## trigonal AgCl2Na (space group P3m1), Na-site Cd (site 2 of 3), 16.7% Cd
hybrid DFT (HSE06) results
remark: doubtful: the moment doesn't fit the electron count, so bands are partly filled on this k-mesh
theoretical widest gap in the density of states around EF: 0.935 eV
theoretical energy gap between occupied and unoccupied states: 0.000 eV
total magnetization of the cell: 0.777 μ_B
maximum atom-resolved spin moment: 0.298 μ_B